Simulation summary

At the r2SCAN level, As2 Sc2 Se2 Zr1 [P21/m] shows a theoretical density of 4.97 g/cc, an energy relative to competing phases of 50 meV/atom, an energy of cohesion of 5.09 eV/atom and a total density of states (TDOS) at E_F of 0.08 per eV per atom.

According to r²SCAN+rVV10, Bi3O3SF [I4mm] has a theoretical density of 8.87 g/cc and an energy of cohesion of 3.89 eV/atom.

According to r²SCAN+U, O6 P2 Sr5 V2 [P63/mmc] has a theoretical density of 3.66 g/cc.

According to r2SCAN, As2 Na1 Pt1 Rb1 [Cmcm] has a theoretical density of 4.74 g/cc, an energy relative to competing phases of 67 meV/atom and an energy of cohesion of 3.20 eV/atom.

According to r2SCAN, Be1 Cu2 [Pnma] (no spin) has a theoretical density of 7.37 g/cc, an energy of cohesion of 3.92 eV/atom and a total density of states (TDOS) at E_F of 0.25 per eV per atom.

According to r²SCAN+rVV10, Ac3 K2 Se6 Tl1 [I41/amd] has a theoretical density of 6.03 g/cc, an energy relative to competing phases of 45 meV/atom and an energy of cohesion of 4.57 eV/atom.

At the r²SCAN+U level, Cl9 K3 Ru2 [R3] shows a theoretical density of 2.99 g/cc and an energy relative to competing phases of 12 meV/atom.

At the r2SCAN level, Fe1 Li2 O4 V1 [C2221] shows a theoretical density of 4.44 g/cc, an energy relative to competing phases of 60 meV/atom, an energy of cohesion of 5.20 eV/atom and a total density of states (TDOS) at E_F of 0.25 per eV per atom.

According to r2SCAN, MgZrFeSn [F-43m] has a theoretical density of 6.86 g/cc, an energy relative to competing phases of 325 meV/atom, an energy of cohesion of 3.85 eV/atom and a total density of states (TDOS) at E_F of 0.21 per eV per atom.

According to r²SCAN+rVV10, F2 O1 Th1 [I41/amd] has a theoretical density of 8.48 g/cc, an energy relative to competing phases of 64 meV/atom and an energy of cohesion of 7.08 eV/atom. When F2 O1 Th1 (phase not stated) is measured, the density is 9.1 g/cm³.

At the r²SCAN+D4 level, hexagonal Ge2Sb2Te5 shows a theoretical density of 6.17 g/cc, an energy relative to competing phases of 30 meV/atom and a total density of states (TDOS) at E_F of 0.05 per eV per atom. As measured, it has a density of 6.441 g/cm³ (trigonal, X-ray density).

At the r2SCAN level, EuLuSb [I4/mmm] shows a theoretical density of 8.21 g/cc, an energy relative to competing phases of -1 meV/atom, an energy of cohesion of 4.00 eV/atom and a total density of states (TDOS) at E_F of 0.56 per eV per atom.

At the r2SCAN level, Zr3Re3Si2B [P-62m] shows a theoretical density of 10.90 g/cc, an energy relative to competing phases of 73 meV/atom, an energy of cohesion of 6.86 eV/atom and a total density of states (TDOS) at E_F of 0.54 per eV per atom.

At the PBE level, B2 Bi1 La1 O6 [P21] shows a theoretical density of 5.94 g/cc, an energy relative to competing phases of 16 meV/atom and an energy of cohesion of 6.25 eV/atom.

At the r2SCAN level, Ag1 F1 [F-43m] shows a theoretical density of 5.50 g/cc and an energy of cohesion of 2.88 eV/atom. Experiment gives Ag1 F1 (Fm-3m) a cohesive energy of 571 kJ/mol, or 2.96 eV per atom (heats of formation). Experiment gives Ag1 F1 (rock salt (B1), Fm-3m) a density of 7.076 g/cm³.

At the r²SCAN+U level, NiScF6 [C2] shows a theoretical density of 3.85 g/cc and an energy relative to competing phases of 47 meV/atom.

At the r²SCAN+U level, O4 V1 W1 [P-1] shows a theoretical density of 7.61 g/cc and an energy relative to competing phases of 35 meV/atom.

At the r2SCAN level, In1 Se1 [I4/mmm] shows a theoretical density of 6.43 g/cc, an energy relative to competing phases of 76 meV/atom and an energy of cohesion of 3.07 eV/atom. In experiments on In1 Se1 (phase not stated), the density is 5560 kg/m³.

According to r²SCAN+rVV10, Ba1 Ga2 Ni2 [Cmcm] has a theoretical density of 6.39 g/cc, an energy relative to competing phases of 71 meV/atom, an energy of cohesion of 3.97 eV/atom and a total density of states (TDOS) at E_F of 0.74 per eV per atom.

According to PBE, In2 O12 W3 [R3] has a theoretical density of 4.45 g/cc, an energy relative to competing phases of 42 meV/atom and an energy of cohesion of 5.93 eV/atom.

At the r2SCAN level, KInS2 [R-3m] shows a theoretical density of 3.77 g/cc, an energy relative to competing phases of 34 meV/atom and an energy of cohesion of 3.42 eV/atom.

At the r2SCAN level, Ag5Hg2Cl9 [I4/mmm] shows a theoretical density of 5.36 g/cc, an energy relative to competing phases of 93 meV/atom and an energy of cohesion of 2.27 eV/atom.

At the r2SCAN level, SrZnSn [P63/mmc] shows a theoretical density of 5.33 g/cc, an energy relative to competing phases of -50 meV/atom, an energy of cohesion of 2.80 eV/atom and a total density of states (TDOS) at E_F of 0.13 per eV per atom.

According to PBE, Cd1 Ge1 Na2 S4 [Pc] has a theoretical density of 2.85 g/cc, an energy relative to competing phases of 5 meV/atom and an energy of cohesion of 3.16 eV/atom.

According to PBE, B3 Gd1 W1 [P21/m] has a theoretical density of 10.64 g/cc, an energy relative to competing phases of -27 meV/atom, an energy of cohesion of 6.71 eV/atom and a total density of states (TDOS) at E_F of 0.28 per eV per atom.

According to PBE, Rb2ZrS3 [Cmcm] has a theoretical density of 3.11 g/cc, an energy relative to competing phases of -140 meV/atom and an energy of cohesion of 4.33 eV/atom.

At the PBE level, Cl2 N1 Ta2 [P-3m1] shows a theoretical density of 7.71 g/cc, an energy of cohesion of 5.76 eV/atom and a total density of states (TDOS) at E_F of 0.60 per eV per atom.

According to r2SCAN, CsMnCr(CN)6 [F-43m] has a theoretical density of 2.09 g/cc, an energy relative to competing phases of 239 meV/atom and an energy of cohesion of 5.51 eV/atom.

At the r²SCAN+rVV10 level, K2PtO2 [Immm] shows a theoretical density of 6.02 g/cc, an energy relative to competing phases of 16 meV/atom and an energy of cohesion of 3.96 eV/atom.

According to r2SCAN, Al2 Ba3 Cd4 Zn6 [I4/mmm] has a theoretical density of 6.04 g/cc, an energy relative to competing phases of 41 meV/atom, an energy of cohesion of 2.01 eV/atom and a total density of states (TDOS) at E_F of 0.55 per eV per atom.

According to r²SCAN+rVV10, Ag1 Bi2 Na1 Te4 [Imma] has a theoretical density of 7.22 g/cc, an energy relative to competing phases of 20 meV/atom and an energy of cohesion of 2.83 eV/atom.

At the r2SCAN level, Cs3Sb3O8 [P-3m1] shows a theoretical density of 5.12 g/cc, an energy relative to competing phases of 183 meV/atom and an energy of cohesion of 3.82 eV/atom.